First-principles data

| Crystal | Symmetry | System | Functional | Remark | Result |
|---|---|---|---|---|---|
| Al-doped HfO2/SiO2 on Si(001) | - | model's 4 Hf atoms bonded to five O in the amorphous HfO2 in a stack | PBEsol on HSE06 geometries | atoms' shifts narrowly missed their lab check; one small model of the interface; the frozen core made Hf's shifts 21% too large in test molecules | mean initial-state Hf 4f binding energy shift relative to the average in the amorphous HfO2 interior -0.39 eV; minimum initial-state Hf 4f core-level shift relative to the mean line inside the amorphous HfO2 -0.79 eV; maximum initial-state Hf 4f core-level shift relative to the mean line inside the amorphous HfO2 -0.18 eV |
| CHCCCH adsorbed on Ru(10-15) | - | - | rev-vdW-DF2 | this method missed its lab check | adsorption energy (negative values indicate binding) -4.96 eV; ΔE_form (ref. CH4(g) and H2(g)) 3.89 eV |
| TaN | P-62m, hexagonal | migration of the Ta vacancy, self-diffusion | r2SCAN | not checked against measurements; activation energies built on it missed their lab check | migration energy in the (001) plane 3.46 eV; upper bound on the migration barrier for three-dimensional diffusion 4.03 eV |
| Pd at the coincidence interface of Cu(111) with N-terminated TiN(111) | - | one solute atom per 0.66 nm², matched at 4:3 surface cells, rotated by 30°, TiN strained by -2.4% and -2.4% | r2SCAN | this method missed its lab check; an idealized interface, with no sites tried inside the TiN | Rice-Wang ΔW_sep per solute, solute retained on the cleaved Cu surface (< 0 embrittling) -0.19 eV; ΔW_sep (solute on the Cu fracture surface) -0.05 J m-2 |
| amorphous In-Ga-Zn oxide (In:Ga:Zn = 2:1:2) | - | O atom (bonded to 2 Ga and 2 Zn; to 2 Ga and 1 Zn without the defect; 3.02 Å from the defect) at interstitial H (charge -1; as a hydroxyl; nearest metals Ga at 2.4 Å, Zn at 2.4 Å, Zn at 2.6 Å, Zn at 2.7 Å and Zn at 2.9 Å) | r2SCAN | such values missed their lab check; a learned potential made the glass; metals trap two of the electrons, and in HSE06 such forms are almost never as stable as charge +1; includes a lasting rearrangement of the glass | ¹⁷O quadrupolar coupling constant C_Q 3.98 MHz; asymmetry parameter of the nuclear quadrupole interaction 0.44 |
| BSG dielectric containing four boron atoms per 15 silicon atoms (represented by Si30B8O72) | - | reaction B-O + HF → B-F + H-O of one molecule with one B-O bond, at one 1.38 Å bond picked for a low product, with the attacked B bonded to 3 O, and the leaving O to 2 B at an angle of 130° to the bond | rev-vdW-DF2 on r²SCAN+rVV10 geometries | the same calculation in r2SCAN+rVV10 missed its lab check on reaction energies; the glass is a bond-switching model | overall reaction energy from the free gas molecule and guest-free glass to the product (negative if downhill) -0.93 eV |
| amorphous SiBCN with 8% H (modelled as Si28B24N54C8H10) | - | reaction Si-C + HF → Si-F + H-C of one molecule with one Si-C bond, at one 1.98 Å bond picked for a low transition state, with the attacked Si bonded to 3 N and 1 C, and the leaving C to 1 B and 3 Si at angles of 97°, 102° and 136° to the bond, before the molecule comes | r²SCAN+rVV10 | the glass is a bond-switching model | net Bader charge of the silicon atom under attack 2.97 e; net atomic charge of the leaving C from Bader analysis -2.68 e |
| CaAg | Cmcm, orthorhombic | r2SCAN structure, axes a < c < b | r2SCAN | - | resistivity–mean free path product for transport along a, constant-λ approximation 17.7 ×10⁻¹⁶ Ω m²; resistivity–mean free path product for transport along b, constant-λ approximation 15.5 ×10⁻¹⁶ Ω m²; product of bulk resistivity and electron mean free path for current along c, with constant mean free path 10.1 ×10⁻¹⁶ Ω m²; ratio λ/⟨σ⟩ of mean free path to direction-averaged conductivity (constant λ) 13.6 ×10⁻¹⁶ Ω m² |
| the aqueous cleavage of the Si-N bond of SiH(NH2)2-NHSiH3 (a cluster model of hydrogen-rich nitride or polysilazane) by acid hydrolysis with H3O⁺ | - | 3 further explicit waters, etchant at 1 mol/L, associative path | ωB97M-V/C-PCM//B3LYP-D4 | this method missed its lab check; probably overstates the barrier, as another protonated group would leave first; another path, with a much lower barrier, may be taken instead; ωB97M-V's Si-N barriers are far below those from measured etch rates | activation free energy at 25 °C (largest rise from the reactants or any earlier minimum) 64.9 kJ mol⁻¹; common logarithm of the transition-state theory (TST) rate per bond per second in 1 molar etchant at 25 °C 1.4 |
| the gas-phase reaction ZnCl2(NH3) → ZnCl2 + NH3 | - | - | r²SCAN-D4//PBE0-D3(BJ) | not checked against measurements | bond dissociation enthalpy at 298 K 86.9 kJ mol⁻¹ |
| Sc-doped wurtzite GaN with Sc on 58.3% of cation sites | - | stress-free, one quasi-random Sc28Ga20N48 cell, uniform polarization reversal through the layered hexagonal structure | PBEsol | - | c-axis spontaneous polarization, half the polarization change on switching 69.1 μC cm⁻² |
| C2H4 adsorbed on bare α-quartz SiO2(0001), closed by siloxane bridges | - | coverage 0.70 per nm², intact | ωB97M-V//r²SCAN+rVV10 | not checked against measurements | E_ads (negative for stable adsorption) -0.20 eV |
| TaSi2 | P6222, hexagonal | vacancy-mediated migration of Co, on Ta's site, paired with a vacancy of Ta | optB86b-vdW on r²SCAN geometries | not checked against measurements; an upper bound; a lower path may be missing; activation energies built on it missed their lab check | energy barrier for migration parallel to [001] 5.05 eV; upper bound on the migration barrier for three-dimensional diffusion 5.32 eV; peak energy of the highest impurity–vacancy exchange step, measured from the most strongly bound impurity–vacancy pair 2.84 eV |
| ZrO2 in the centrosymmetric, antipolar orthorhombic Pbca structure | - | clamped to the polar phase's (001) plane at -3% biaxial strain, in its own lowest orientation | PBEsol | not checked against measurements | shortest pseudocubic lattice parameter 4.899 Å; pseudocubic lattice parameter bpc, with apc ≤ bpc ≤ cpc 5.099 Å; longest pseudocubic axis 5.292 Å |
| gaseous AsOBr3 | - | name: tribromooxoarsenic | ωB97X-D3(BJ) | - | energy of zero-point vibrations 0.174 eV; lowest vibrational frequency in the harmonic approximation 97 cm-1; highest harmonic vibrational frequency 1044 cm-1 |
| layered Al-doped Pca2₁ ZrO2, Al on 6.25% of cation sites filling adjacent cation planes ⊥ b in turn, with compensating vacancies on 1.56% of O sites | - | stress-free, Zr30Al2O63 cell | r²SCAN+rVV10 | not checked against measurements | average ion-clamped dielectric constant ε∞ 4.91 |
| gas-phase dissociative electron attachment e⁻ + RuCp(allyl)(CO) → RuCp(CO) + allyl⁻ | - | - | PBE0-D3(BJ)//ωB97X-D3(BJ) | not checked against measurements | reaction threshold energy from thermochemistry at 0 K 3.13 eV |
| near-interface O vacancy with 2 incorporated H atoms in an amorphous Al2O3/bixbyite In2O3(001) stack | - | 1.9 Å into the amorphous Al2O3 from interface 1 | TASK | one site in one model; the passivant doesn't stay bonded at the defect; includes a wider rearrangement of the stack; the same calculation in HSE06 missed its lab check | EV-referenced ε(+4/+2) of bixbyite In2O3 2.03 eV |
| gas-phase dissociative electron attachment e⁻ + AlMe3(NH3) → AlMe2(NH3)⁻ + CH3 | - | - | PBE0-D3(BJ)//ωB97X-D3(BJ) | not checked against measurements | reaction threshold energy from thermochemistry at 0 K 3.29 eV |
| gas-phase reaction Bi(OtBu)3 → Bi(OH)(OtBu)2 + Me2C=CH2 | - | - | ωB97M(2)//PBE0-D3(BJ) | not checked against measurements | single-step barrier height in enthalpy at 298 K 230.7 kJ mol⁻¹ |
| GaAs | F-43m, cubic | cadmium at a substitutional gallium site at the extrinsic stacking fault on the (111) plane, charge -1, relative to its site in the bulk on the polar fault's lower-energy side | r²SCAN (VASP) | not checked against measurements; uncertain by about 0.005 eV from the potential step across the fault | relative defect energy ΔE at a cubic (k) site 1.2 Å from the fault mid-plane towards the anion-polar face 0.000 eV; site energy at 2.0 Å from the fault center toward the cation face (hexagonal stacking) -0.021 eV; site energy E_site in hexagonal (ABA) stacking at a distance of 4.5 Å from the central plane of the fault in the anion-face direction -0.025 eV; site energy at 5.3 Å from the fault center toward the cation face (cubic stacking) -0.004 eV; site energy at 8.6 Å from the fault center toward the cation face (cubic stacking) 0.005 eV |
| tetragonal (P42/nmc) Hf0.5Zr0.5O2 with Zn on 3.12% of the cation sites and compensating vacancies on 1.56% of the O sites | - | clamped to the polar phase's (001) plane at -2% biaxial strain, in its own lowest orientation, one quasi-random Zr16Hf15ZnO63 cell | r²SCAN+rVV10 | - | mean BEC of Zn 2.33 e; mean BEC of Hf 5.27 e; mean BEC of Zr 5.38 e; mean BEC of O -2.66 e |
| second activated complex formed when an aqueous HF2⁻ ion cleaves the titanium–oxygen bond of the TiO2 model compound Ti(OH)3-OTi(OH)3 | - | 3 further explicit waters, etchant at 1 mol/L, a path on which the metal first binds the new group; at this point: Ti-F forms | B3LYP-D4/C-PCM | - | Ti-O bond distance (bond to the leaving group) 1.869 Å; imaginary-mode frequency νi (magnitude) 107 cm-1; forming Ti–F bond distance 2.783 Å; entering group–reaction centre–leaving group angle 78 ° |
| gas-phase reaction TeBr2 + H2O → TeBr(OH) + HBr | - | - | PBE0-D3(BJ) | not checked against measurements; the saddle lies below the separated products; the barrier from the reactants' complex may be much higher | apparent enthalpy barrier of the single step at 298 K, relative to infinitely separated reactants 63.8 kJ mol⁻¹; ΔS^‡ of the elementary step at 298 K and 1 bar, vs. separated reactants -146 J/(mol K) |